r2SCAN gives CaTmMn2C2 in P-4m2 a spin polarisation of a current along its best direction of 54 %, a largest altermagnetic splitting of 1.87 eV, a mean altermagnetic splitting of 0.654 eV and a lead of the best altermagnetic order over the best other of 79.2 meV per magnetic atom.
r2SCAN predicts that Ba4Mn2TaSbO11F in I4mm (remark: not an altermagnet) has a spin polarisation of a current along its best direction of 0.00 %, a largest altermagnetic splitting of 0.00 eV and a mean altermagnetic splitting of 0.000 eV.
r2SCAN+U gives CuV2O6 in C2 (remark: not an altermagnet) a spin polarisation of a current along its best direction of 0.00 %, a largest altermagnetic splitting of 0.00 eV and a mean altermagnetic splitting of 0.000 eV.
r2SCAN gives CaMnSiO5 in C2/c (remark: not an altermagnet) a spin polarisation of a current along its best direction of 0.00 %, a largest altermagnetic splitting of 0.00 eV and a mean altermagnetic splitting of 0.000 eV.
r2SCAN+U gives V4Si4O13 in P-1 (remark: not an altermagnet) a spin polarisation of a current along its best direction of 0.00 %, a largest altermagnetic splitting of 0.00 eV and a mean altermagnetic splitting of 0.000 eV.
r2SCAN predicts that FeRuO4 in P2_1/c (remark: not an altermagnet) has a spin polarisation of a current along its best direction of 0.00 %, a largest altermagnetic splitting of 0.00 eV and a mean altermagnetic splitting of 0.000 eV.
r2SCAN predicts that NbFeSi in Pnma has a spin polarisation of a current along its best direction of 2 %, a largest altermagnetic splitting of 0.43 eV, a mean altermagnetic splitting of 0.085 eV and a lead of the best altermagnetic order over the best other of 24.3 meV per magnetic atom.
r2SCAN predicts that NbCoAl in Imma has a spin polarisation of a current along its best direction of 0.00 %, a largest altermagnetic splitting of 0.00 eV, a mean altermagnetic splitting of 0.000 eV and a lead of the best altermagnetic order over the best other of -158.4 meV per magnetic atom.
r2SCAN+U gives VMo2O5 in P-1 (remark: not an altermagnet) a spin polarisation of a current along its best direction of 0.00 %, a largest altermagnetic splitting of 0.00 eV and a mean altermagnetic splitting of 0.000 eV.
r2SCAN predicts that Mn5Co2Al in Pmn2_1 has a spin polarisation of a current along its best direction of 82 %, a largest altermagnetic splitting of 0.47 eV, a mean altermagnetic splitting of 0.044 eV and a lead of the best altermagnetic order over the best other of 52.2 meV per magnetic atom.
r2SCAN predicts that Y2FeNi2 in Cmce (remark: not an altermagnet) has a spin polarisation of a current along its best direction of 0.00 %, a largest altermagnetic splitting of 0.00 eV and a mean altermagnetic splitting of 0.000 eV.
r2SCAN+U predicts that Sr3V5O12 in Ia-3d (remark: not an altermagnet) has a spin polarisation of a current along its best direction of 0.00 %, a largest altermagnetic splitting of 0.00 eV and a mean altermagnetic splitting of 0.000 eV.
r2SCAN predicts that NiCrVO5 in C2/c (remark: not an altermagnet) has a spin polarisation of a current along its best direction of 0.00 %, a largest altermagnetic splitting of 0.00 eV and a mean altermagnetic splitting of 0.000 eV.
r2SCAN+U gives Ni2O3 in R-3c (remark: not an altermagnet) a spin polarisation of a current along its best direction of 0.00 %, a largest altermagnetic splitting of 0.00 eV and a mean altermagnetic splitting of 0.000 eV.
r2SCAN+U predicts that MnFeO(PO4) in C2/c (remark: not an altermagnet) has a spin polarisation of a current along its best direction of 0.00 %, a largest altermagnetic splitting of 0.00 eV and a mean altermagnetic splitting of 0.000 eV.
r2SCAN+U gives Ni2IrO4 in Immm (remark: not an altermagnet) a spin polarisation of a current along its best direction of 0.00 %, a largest altermagnetic splitting of 0.00 eV and a mean altermagnetic splitting of 0.000 eV.
r2SCAN+U predicts that V3O4 in Fmmm (remark: not an altermagnet) has a spin polarisation of a current along its best direction of 0.00 %, a largest altermagnetic splitting of 0.00 eV and a mean altermagnetic splitting of 0.000 eV.
r2SCAN gives InOsO4 in Pnc2 (remark: not an altermagnet) a spin polarisation of a current along its best direction of 0.00 %, a largest altermagnetic splitting of 0.00 eV and a mean altermagnetic splitting of 0.000 eV.
r2SCAN+U predicts that LuTiO3 in Cc (remark: not an altermagnet) has a spin polarisation of a current along its best direction of 0.00 %, a largest altermagnetic splitting of 0.00 eV and a mean altermagnetic splitting of 0.000 eV.
r2SCAN+U+rVV10 gives KV2I6 in C2/m (remark: not an altermagnet) a spin polarisation of a current along its best direction of 0.00 %, a largest altermagnetic splitting of 0.00 eV and a mean altermagnetic splitting of 0.000 eV.
r2SCAN predicts that CaRuSiO5 in C2/c (remark: not an altermagnet) has a spin polarisation of a current along its best direction of 0.00 %, a largest altermagnetic splitting of 0.00 eV and a mean altermagnetic splitting of 0.000 eV.
r2SCAN+U gives BiFe2SbO6 in R3 (remark: not an altermagnet) a spin polarisation of a current along its best direction of 0.00 %, a largest altermagnetic splitting of 0.00 eV and a mean altermagnetic splitting of 0.000 eV.
r2SCAN predicts that pyrochlore Ca2Ru2O7 (remark: not an altermagnet) has a spin polarisation of a current along its best direction of 0.00 %, a largest altermagnetic splitting of 0.00 eV and a mean altermagnetic splitting of 0.000 eV.
r2SCAN+U gives MnFeF6 in P1 a spin polarisation of a current along its best direction of 0.00 %, a largest altermagnetic splitting of 0.00 eV and a mean altermagnetic splitting of 0.000 eV.